With ωB97X-D3(BJ), we obtain for the transition state of the gas-phase ligand exchange ReCl5 + SiH2Cl2 → ReHCl4 + SiHCl3 (triplet path) a length of the developing silicon–chlorine bond of 2.27 Å and a Mayer bond order of the incipient Si···Cl bond of 0.75.

Calculations on the TS for the homogeneous vapor-phase exchange of ligands that converts TiH(CH3)Cl2 and SiH4 into TiH2(CH3)Cl and SiH3Cl (singlet reaction channel) with ωB97X-D3(BJ) yield a length of the developing silicon–chlorine bond of 2.15 Å and a Mayer bond order of the incipient Si···Cl bond of 0.84.

With ωB97X-D3(BJ), we obtain for the reactant complex of the gas-phase ligand exchange RuCl4 + SiH(CH3)3 → RuHCl3 + SiCl(CH3)3 (singlet) a r(Si–Cl) for the bond made in the reaction of 3.41 Å and a bond order (Mayer) of the Si–Cl bond formed on going from reactants to products of 0.03.